DFT results

| Compound | Space group | System | Theory | Result |
|---|---|---|---|---|
| ordered K2LiAl0.5Ga0.5P2 | I222, no. 23 | +1.5% biaxial strain in the (001) plane, other dimensions held | r2SCAN | electron band mass 0.65 m0 |
| As4B3Bi2Ga3 | P3m1, no. 156 | +4.5% uniaxial strain along [11-20], other dimensions held | r2SCAN | mean NN distance 2.280 Å; shortest center-to-vertex distance in the Ga coordination polyhedron 2.420 Å |